## amorphous ternary oxide containing indium and gallium in a mole ratio of 3 to 1, 11 O atoms (those within 4 Å of the defect) at interstitial H (charge -1; as H on metal; nearest metals In at 1.9 Å, In at 2.0 Å, Ga at 2.7 Å, In at 3.2 Å and In at 3.2 Å)
r²SCAN results
remark: not checked against measurements; a learned potential made the glass; usually not the lowest form at this charge; includes a lasting rearrangement of the glass; without the cell's charged background, about 0.2 eV higher per unit of positive charge
average initial-state O 1s BE shift vs. the same atoms in the defect-free cell: 0.00 eV

## C-type yttrium oxide, Ni on the Y site (Ni_Y), charge -2, spin 1/2, on the Y site with 6 O at a mean 2.28 Å, about C1 symmetry, nucleus: Ni with 3 O at 2.01 to 2.06 Å, part of the defect and with the most spin
HSE06 results
remark: transition-metal guests' couplings missed their lab check; the orbital term is left out, and may be large
⁶¹Ni anisotropic hyperfine coupling (A∥ − A_iso)/2: 73.5 MHz

## silicon in Fd-3m, interstitial titanium atom at a 90° Shockley partial dislocation, Burgers vector 1/6⟨112⟩, line along ⟨110⟩, glide plane (111), core structure: glide set, with the single-period reconstruction, one defect per 15.4 Å of line
HSE06 on r2SCAN geometries results
remark: the same calculation in r2SCAN missed its lab check; the clean core has a lower form, which was corrected for
binding energy to the dislocation in charge state +1 (positive = attractive): 0.36 eV
binding energy to the dislocation in charge state 0 (positive = attractive): 0.64 eV

## HfZrO4 in Pc, W on Hf's site, polar orthorhombic phase, Hf and Zr in alternate (001) planes, charge -2, spin 1, about C1 symmetry, nucleus: O with 2 Zr at 1.99 to 2.10 Å and 1 W at 2.07 Å, 2.07 Å from the atom with the most spin
HSE06 results
remark: this charge is never the stable one; the sign means little, as η is near 1
¹⁷O nuclear quadrupole coupling e²Qq/h: -1.92 MHz
ηQ: 0.98

## gallium phosphide, O on the P site adjacent to a Ga monovacancy (O_P–V_Ga), charge 0, C3v symmetry, local vibrational mode: the 2nd highest of 2, in a phonon gap
r²SCAN results
remark: its lab check passed, but had no case like this
isotopic shift in harmonic frequency when the defect's ¹⁶O is replaced by ¹⁸O: -10.6 cm-1

## monoclinic hafnium oxide, La on the Hf site adjacent to Lu on the Hf site (La_Hf–Lu_Hf), charge -1, spin 1/2, about C1 symmetry, nucleus: O with 1 Hf at 2.07 Å, 1 O at 2.13 Å, 1 Lu at 2.14 Å and 1 La at 2.30 Å, with the most spin
HSE06 results
remark: this charge is never the stable one
isotropic hyperfine interaction with the oxygen-17 nucleus: -55.0 MHz
¹⁷O anisotropic HFCC A_aniso (A∥ = A_iso + 2A_aniso): -88.0 MHz
¹⁷O nuclear quadrupole coupling e²Qq/h: -9.46 MHz
ηQ: 0.23
local spin population from Voronoi analysis: 0.535 electrons
integrated s spin density inside the atomic PAW sphere: 0.010 electrons

## SiO2 (amorphous, OH coverage 4.1 nm⁻²), reaction O-H* + SiMe4 → O-SiMe3* + CH4 (first ligand exchange), slab area 1.45 nm² per cell
transition-state theory on RPBE//r2SCAN+rVV10 results
remark: r2SCAN+rVV10 missed its lab check on barriers; one patch of a glass that a learned potential made; the reference surface relaxed to a lower form
log10 of the barrier-crossing rate in s⁻¹ per vacant site from the gas phase at 100 °C and 1 Torr: -24.1
log10 of the barrier-crossing rate in s⁻¹ per vacant site from the gas phase at 200 °C and 1 Torr: -18.7
log10 of the barrier-crossing rate in s⁻¹ per vacant site from the gas phase at 300 °C and 1 Torr: -15.1
log10 of the barrier-crossing rate in s⁻¹ per vacant site from the gas phase at 400 °C and 1 Torr: -12.5

## amorphous In-Ga-Zn oxide (In:Ga:Zn = 3:1:1), nearest metal to an H on metal at interstitial H (charge -1)
HSE06 on r2SCAN geometries results
remark: such values missed their lab check; a learned potential made the glass; some sites include a lasting rearrangement of the glass; most sites probably have a lower form
average magnitude of C_Q(⁶⁷Zn) over 11 such Zn sites: 16.9 MHz
smallest absolute ⁶⁷Zn NQCC (C_Q) of 11 sites with Zn in that position: 9.7 MHz
maximum magnitude of the ⁶⁷Zn quadrupolar coupling constant C_Q over 11 sites where that atom is Zn: 24.9 MHz
site-to-site variation in the absolute ⁶⁷Zn quadrupole coupling constant C_Q (1σ, 11 zinc sites): 5.1 MHz
⁶⁷Zn quadrupole coupling constant magnitude C_Q averaged over the 7 sites where the ⁶⁷Zn bonds to 3 O and 1 H: 16.4 MHz
⁶⁷Zn quadrupole coupling constant magnitude C_Q averaged over the 4 sites where the ⁶⁷Zn bonds to 4 O and 1 H: 17.8 MHz

## NiCl2 + HI → NiClI + HCl (gas-phase protonolysis)
PBE0-D3(BJ)//ωB97X-D3(BJ) results
remark: the same calculation in ωB97M-V missed its lab check on transition metals' reaction enthalpies
ΔH_rxn at 298 K: -21.4 kJ mol⁻¹

## S migration toward the interior of ruthenium at its stepped (10-15) surface, 1.0 S atoms per nm², from the lowest-energy adsorption site to the lowest-energy subsurface site at depth ≤ 2.15 Å
r2SCAN+rVV10 on rescaled rev-vdW-DF2 geometries results
remark: not checked against measurements; the saddle leads to a state with a displaced host atom
overall activation energy (no ZPE): 4.94 eV

## bare alpha-Al2O3 (0001), surface O atom (bonded to W of the adsorbate; 4.6 Å above the adsorbate-free surface's top heavy atom) beside reacted WCl6 (split into Cl5OW (with O from the slab, on Al) and Cl (on Al)), adsorbed at an areal density of 0.73/nm²
r2SCAN on r2SCAN+rVV10 geometries results
remark: other products may be lower
Q_Bader of O (ground state): -0.70 e

## low-density non-crystalline InGaZnO4 (mass density 5.24 g/cm³), nearest metal to an H on metal at an O vacancy holding one H (charge -1; with two electrons trapped on metals)
r2SCAN ΔSCF results
remark: not checked against measurements; a learned potential made the glass; without the cell's charged background, about 0.2 eV higher per unit of positive charge; some sites may ionize in a larger cell; most sites are probably less stable than at charge +1
Zn 2p core-level shift (CLS) averaged over 12 Zn sites and referenced to the mean Zn binding energy in the defect-free film: -0.05 eV
min. ΔBE(Zn 2p) (12 Zn sites, vs. mean Zn BE of the defect-free film): -0.53 eV
maximum ΔEB(Zn 2p) over 12 Zn-occupied sites, referenced to the mean for Zn in the defect-free film: 0.57 eV
average Zn 2p BE shift for the 3 sites with 2 O and 1 H nearest neighbors (vs. the Zn mean in the defect-free film): 0.13 eV
average Zn 2p BE shift for the 9 sites with 3 O and 1 H nearest neighbors (vs. the Zn mean in the defect-free film): -0.11 eV

## ZrO2 (polar orthorhombic, No. 29) doped with Y and Mo on 6.25% and 3.12% of the cation sites respectively, zero pressure, one Zr29Y2MoO64 SQS
r2SCAN+rVV10 results
mean static dielectric constant at fixed strain: 26.5
static dielectric constant for E ∥ a (long axis), clamped cell: 22.0
constant-strain static dielectric constant, b-axis component: 28.6
clamped static relative permittivity along the polar axis c: 29.0

## monoclinic ZrO2 in P21/c, Nb on Zr's site next to Y on Zr's site, charge +1, spin 1/2, about C1 symmetry
r2SCAN on HSE06 geometries results
summed spin population Σρ(Nb): 0.00 electrons
summed spin population Σρ(O): 1.05 electrons
summed spin population Σρ(Y): -0.01 electrons
summed spin population Σρ(Zr): -0.05 electrons

## transformation of surface-bound Mo(NH)I into surface-bound Mo(HI)N on the Mo/N-terminated (001) facet of β-phase Mo2N
RPBE//rev-vdW-DF2 results
remark: this method puts whole depositions too far uphill; the program warned about an electronic state
energy change of the surface reaction, each species adsorbed on its own: 2.12 eV

## trinickel silicide in Pm-3m, Bi diffusing by the vacancy mechanism, starting from an Bi_Ni–V_Ni pair, whose minimum-energy arrangement puts Bi on the Si sublattice
r²SCAN results
QTAIM (Bader) net atomic charge of Bi at the saddle point: 0.36 e
magnetic moment of Bi at the transition state: 0 μ_B
relaxation volume ΔV_rel at the transition state: 14.1 Å^3
minimum Bi-Ni distance at the transition state: 2.40 Å
minimum Bi-Si distance at the transition state: 2.74 Å

## gaseous GeF4(PMe3), name: tetrafluoro(trimethylphosphine)germanium
binary-encounter-Bethe (BEB) theory on G0W0 levels//ωB97X-D3(BJ) results
remark: not checked against measurements
electron energy at the ionization cross section maximum: 88 eV

## polar orthorhombic Pca21 phase of ZrO2 with selenium on 1.56% of the anion sites, Zr32O63Se cell relaxed to zero stress, spatially uniform P reversal passing through the tetragonal configuration
PBEsol results
remark: not checked against measurements; the tetragonal structure is distorted
polarization reversal barrier: 60.3 meV per formula unit
energy of the switched state relative to the initial state, with the dopant sites unchanged: 0.0 meV per formula unit
c-axis spontaneous polarization, half the polarization change on switching: 56.7 μC/cm²

## sinoite (disilicon dinitride oxide), Sc on the Si site (Sc_Si), μ_tot(q = +1) = 2 μB, μ_tot(q = 0) = 1 μB
HISS results
remark: such values missed their lab check
effective vibrational quantum ħΩ at charge +1 along the generalized coordinate Q between charge states +1 and 0: 63 meV
relaxation energy in charge state 0, from the equilibrium geometry of charge state +1: 1.14 eV
Huang–Rhys factor in charge state 0, starting from the geometry of charge state +1: 15
effective vibrational quantum ħΩ at charge 0 along the generalized coordinate Q between charge states +1 and 0: 70 meV
PL FWHM (0 K, electron capture, initial charge +1): 0.71 eV

## hafnium disilicide in Cmcm, N interstitial defect adjacent to a Si monovacancy (N_i–V_Si), vacancy on the 4c Si site whose nearest neighbor is Si at 2.58 Å, in a hole beside the vacant site
r²SCAN results
remark: not checked against measurements
formation energy relative to that of off-center N on Si's site, at the 4c Si site whose nearest neighbor is Si at 2.58 Å: -0.09 eV
formation energy above that of the most favorable N site, at the Hf-rich extreme where the formation energy of a native defect falls to zero: 1.20 eV
formation energy above that of the most favorable N site, at the Si-rich extreme where the formation energy of a native defect falls to zero: 2.62 eV
E_f − E_f,min for N sites at mid-range chemical potentials: 1.24 eV

## amorphous phase of ZrSiO4, reaction Si-O + H2 → Si-H + H-O of one molecule with one Si-O bond, at one 1.61 Å bond picked for a low transition state, with the attacked Si bonded to 4 O, and the leaving O to 1 Si and 1 Zr at an angle of 126° to the bond, before the molecule comes
r2SCAN+rVV10 results
remark: a learned potential made the glass
atoms-in-molecules (AIM) charge on the Si undergoing attack: 3.23 e
Bader charge on the leaving O atom: -1.47 e

## borophosphosilicate glass with three B and two P to 14 Si (modelled as Si28B6P4O75), reaction Si-O + HCl → Si-Cl + H-O of one molecule with one Si-O bond, at one 1.6 Å bond picked for a low product, with the attacked Si bonded to 4 O, and the leaving O to 1 B and 1 Si at an angle of 140° to the bond, at the transition state
r2SCAN+rVV10 results
remark: the glass is a bond-switching model
atoms-in-molecules (AIM) charge on the Si undergoing attack: 3.20 e
Bader charge on the leaving O atom: -1.51 e
Bader charge of the chlorine from the molecule: -0.70 e
transferred-H Bader charge: 0.65 e

## the reaction AlH3(N(CH3)3)* → AlH3* + N(CH3)3* on Al/Ni-terminated NiAl(110) precovered with 3.0 (EtCp) per nm², 1.64 nm² cell
optB88-vdW//rev-vdW-DF2 results
remark: the same calculation in rev-vdW-DF2 missed its lab check on clean surfaces' barriers; the layer rearranges into a higher form than its reference, and a lower one may exist; only an estimate, as no saddle converged; the clean surface's cell may differ in width; the clean surface's value is doubtful
transition-state energy relative to that on the clean surface, both referenced to the gas phase: 0.59 eV

## bulk solid phase of InF3 in R-3c, etch reaction InF3(s) + 3 Hdmae(g) → In(dmae)3(g) + 3 HF(g) (dmae = 2-dimethylaminoethoxide)
rev-vdW-DF2//r2SCAN+rVV10 results
remark: only r2SCAN+rVV10 has a lab check's verdict
overall reaction energy per atom removed: 2.20 eV

## reaction TiCpCl3* → Ti(cyclo[CCHCHCHCH])Cl3* + H* on Si-terminated C54-TiSi2(111) precovered with 17.6 Ti per nm², cell cross-section 1.36 nm^2
harmonic transition-state theory on rev-vdW-DF2 results
remark: this method missed its lab check on clean surfaces' barriers; the program warned about an electronic state; an adsorbed state may be short-lived; it may split as it lands; only an estimate, as no saddle converged; may be too fast, as any rise to the separated fragments isn't counted; further bonds break past the saddle
log10 of the forward rate constant in s⁻¹ at 200 °C: 9.5
log10 of the forward rate constant in s⁻¹ at 300 °C: 10.2
log10 of the forward rate constant in s⁻¹ at 400 °C: 10.7

## amorphous ternary oxide containing gallium and zinc in a mole ratio of 1 to 5, O atom (of a hydroxyl; neighbours Zn at 2.06 Å (which has 4 O), Zn at 2.14 Å (5 O), Ga at 2.15 Å (5 O); H at 0.970 Å; 0.97 Å from the defect) at interstitial H (charge +1; as a hydroxyl; nearest metals Zn at 2.5 Å, Zn at 2.5 Å, Ga at 2.7 Å, Zn at 2.9 Å and Zn at 3.3 Å), 1 eV line broadening, absolute energy scale set by the measured peak of ZnO
r2SCAN with half a core hole results
remark: not checked against measurements; a learned potential made the glass
cross section at the 1st of 2 maxima in the O K-edge NEXAFS spectrum: 1.24 Mb
cross section at the 2nd of 2 maxima in the O K-edge NEXAFS: 1.00 Mb

## bare θ-TaN(0001), ending in Ta, ordered monolayer of the phosphonic acid C6H7O3P (R-PO(OH)2 → RPO3H* + ½ H2, R = phenyl), 4.48 molecules per nm², 2 per cell
optB88-vdW on rev-vdW-DF2 geometries results
remark: this kind of calculation missed its lab check; such changes were mostly too negative; noisy by about 0.05 eV; a packing with broken molecules is lower, so the layer may not last
Φ_coated − Φ_uncoated: -3.23 eV

## CHC–H bond-breaking step C2H2* → CHC* + H* on Al-terminated D023-ZrAl3(110)
r2SCAN+rVV10//rev-vdW-DF2 results
remark: not checked against measurements
energy change of the surface reaction, each species adsorbed on its own: 0.99 eV

## reaction NH* + O* → OH* + N* on Si-terminated CoSi2(111) precovered with 9.9 N per nm², cell cross-section 1.12 nm^2
r2SCAN+rVV10//rev-vdW-DF2 results
remark: not checked against measurements; the surface itself rearranges; the layer rearranges into a higher form than its reference, and a lower one may exist; an adsorbed state may be short-lived; may include a further rebuilding of the surface
energy change of the surface reaction, each species adsorbed on its own: 0.23 eV

## α-quartz GeO2 in P3121, N on O's site next to interstitial H, charge +1, C1 symmetry, local vibrational mode: the 3rd highest of 3, an asymmetric Ge-N-Ge stretch, in a phonon gap
r²SCAN results
fractional contribution of the defect's nitrogen atom to the kinetic energy of the mode: 0.74
fractional contribution of the defect's hydrogen atom to the kinetic energy of the mode: 0.13
squared amplitude of the normalized mass-weighted eigenvector on a Ge atom 1.91 Å from the defect N: 0.05
squared amplitude of the normalized mass-weighted eigenvector on a Ge atom 1.92 Å from the defect N: 0.04
polar angle θ of the displacement relative to c (defect N): 57 deg

## zinc-blende GaSb in F-43m, vacancy of Sb next to interstitial H, charge +2, C3v symmetry
RPBE at r2SCAN's lattice results
d(H–Ga) at the defect (64-atom host supercell, 1 k-point): 1.607 Å

## gallium nitride, As on the N site adjacent to Sc on the Ga site (As_N–Sc_Ga), charge +2, spin 1, about Cs symmetry, nucleus: Ga with 4 N at 1.95 to 1.96 Å, 3.51 Å from the atom with the most spin
HSE06 results
⁶⁹Ga quadrupole coupling constant: -2.50 MHz
ηQ: 0.43
local spin population from Voronoi analysis: -0.001 electrons
integrated s spin density inside the atomic PAW sphere: -0.001 electrons
p-orbital spin population in the atom's PAW sphere: 0.002 electrons
d-projected spin magnetization within the atom's PAW sphere: 0.001 electrons